Q: What does PBEsol give for a neutral vacant In site in MgIn2Se4 (No. 111) (28-atom supercell)?
A: The net spin moment of the cell is 0.926 μB and the largest spin moment on one atom is 0.116 μB.

Task: estimate the LDA result for Au substituting for Zn in ZrZnInAl (Pmmm) (1 in 8).
Answer: density of states within about 0.4 eV of the Fermi level 0.292 states/eV per atom

Task: estimate the PET-OMat-S (machine-learned potential) result for the (10-10) surface of InBiO2 (P63/mmc) (14.5 Å film).
Answer: surface energy 0.50 J/m²

Q: What does r²SCAN give for the (110) surface of La2AgCu (Pmc21) (7.3 Å film)?
A: The mean distance to the nearest neighbour is 2.865 Å, the distance between the film's outermost nuclei is 6.515 Å and the shortest distance between two atoms is 2.700 Å.

Q: What does MACE-MPA-0 (machine-learned potential) give for the Ti2Pt3Zn(100) surface (No. 12) (12.3 Å thick film)?
A: The surface energy is 1.67 J/m².

Task: estimate the r²SCAN result for Ir incorporated on the Si sublattice in Ti5Si3 (No. 193) (1-in-12 replacement).
Answer: lattice constant a 7.457 Å, lattice constant c 5.125 Å, mean distance from the doped site to its 11 nearest neighbours 2.707 Å and change in volume per atom 0.555 %

Q: What does HSE06 give for the BeGeSb2(110) surface (No. 122) (4.1 Å thick film)?
A: The ionization energy is 5.29 eV.

Task: estimate the HISS result for a sheet of SrPb2O2Cl2 (C2/m) (3 layers).
Answer: electron effective mass 0.51 electron masses

Task: estimate the HSE06 result for the YInSe3(100) surface (No. 11) (13.9 Å thick film).
Answer: calculated band gap 2.58 eV

Q: What does WC give for LaSc3As4Te4 (No. 6) (remark: doubtful: it includes the strain energy of another functional's geometry)?
A: The energy of mixing from ScAsTe and LaAsTe in the Pnma structure is 25.95 meV/atom.

Q: What does r²SCAN give for Sb incorporated on the W sublattice in WAlO4 (No. 65) (1-in-4 replacement)?
A: The lattice constant a is 6.323 Å, the lattice constant b is 6.585 Å, the lattice constant c is 2.900 Å, the mean distance from the doped site to its 6 nearest neighbours is 1.986 Å and the change in volume per atom is 1.289 %.

Q: What does LDA give for a sheet of Ga2SeS (Pmn21) (1 layer)?
A: The electron affinity is 3.95 eV.